{"formula": "C₅Si₂TiW₂", "sg": "P3m1, #156", "case": "Sb at the Si position (site 2 of 2), 1/8 substitution", "xc": "r2SCAN+SOC", "remark": "doubtful: it includes the strain energy of another functional's geometry", "substitutional energy [eV]": 2.8}
{"formula": "TiMoB4", "sg": "P6/mmm", "xc": "r2SCAN+SOC", "density of states N(E) averaged over approximately EF ± 0.4 eV [states/eV per atom]": 0.337}
{"formula": "Al₄As₃Ga₂Sb₃", "sg": "P3m1, #156", "xc": "HISS", "calculated largest energy gap near the Fermi level [eV]": 0.878, "calculated highest occupied to lowest unoccupied eigenvalue gap [eV]": 0.878}
{"formula": "AuLaSSrTe₂", "sg": "Cmcm, #63", "xc": "PBEsol", "calculated largest energy gap near the Fermi level [eV]": 0.665, "calculated highest occupied to lowest unoccupied eigenvalue gap [eV]": 0.665}
{"formula": "alpha-silicon nitride", "sg": "P31c, #159", "case": "Nb at the Si position (site 2 of 2), 1/24 substitution", "xc": "optB86b-vdW", "M_tot per cell [Bohr magnetons]": 1.001}
{"formula": "HKSn(010) surface", "sg": "P2₁/m, #11", "case": "thickness t = 13.7 Å", "xc": "PBEsol", "surface energy [J/m²]": 0.5}
{"formula": "BiVO₄ (bismuth orthovanadate)", "sg": "Pnna, #52", "case": "Mo at the vanadium position, 1/8 substitution", "xc": "PBEsol", "calculated largest energy gap near the Fermi level [eV]": 2.038, "calculated highest occupied to lowest unoccupied eigenvalue gap [eV]": 0.000}
{"formula": "AgLiMoO₄", "sg": "I4̄, #82", "xc": "PET-MAD-S 1.6 (machine-learned potential)", "C44 [GPa]": 11.34, "Hill-averaged Poisson ratio": 0.387, "polycrystalline longitudinal sound velocity [km s⁻¹]": 3.712, "vt (polycrystal) [km s⁻¹]": 1.593, "Debye temperature from elastic wave velocities [K]": 213.2}
{"formula": "Sc6IrCo5", "sg": "Cmmm", "case": "(010) surface, 6.6 Å film", "xc": "r2SCAN+rVV10", "density of states N(E) averaged over approximately EF ± 0.2 eV [states/eV per atom]": 0.723, "electron spin polarization in an energy window around EF [%]": -31.05, "largest atomic spin magnetic moment [Bohr magnetons]": 1.476}
{"formula": "Al₂AsGa₄P₃Sb₂", "sg": "R3, #146", "xc": "TASK", "calculated bandgap [eV]": 1.4}
{"formula": "AgS₄Zr₂", "sg": "I4₁/amd, #141", "case": "neutral vacancy on the S sublattice, simulation box of 28 atoms", "xc": "revTPSS", "density of states N(E) averaged over approximately EF ± 0.4 eV [states/eV per atom]": 0.423}
{"formula": "Cd₅S₄Se₂Zn", "sg": "Pmm2, #25", "case": "Al at the Cd position (next to 2 S and 2 Se), 1/20 substitution", "xc": "HSE06", "calculated largest energy gap near the Fermi level [eV]": 1.788, "calculated highest occupied to lowest unoccupied eigenvalue gap [eV]": 0.000}
{"formula": "NbSiY", "sg": "P4/nmm, #129", "case": "Sc at the Nb position, 1/8 substitution", "xc": "r2SCAN+SOC", "substitutional energy [eV]": 0.1}
{"formula": "NiYZn₃", "sg": "P2₁/m, #11", "xc": "PET-OMat-S (machine-learned potential)", "V/N [Å³/atom]": 17}
{"formula": "NbIr", "sg": "P4/mmm", "xc": "LDA (VWN)", "density of states N(E) averaged over approximately EF ± 0.4 eV [states/eV per atom]": 0.855}
{"formula": "β-nickel diarsenide(100) surface", "case": "thickness t = 11.8 Å", "xc": "r2SCAN+rVV10", "density of states N(E) averaged over approximately EF ± 0.2 eV [states/eV per atom]": 0.301}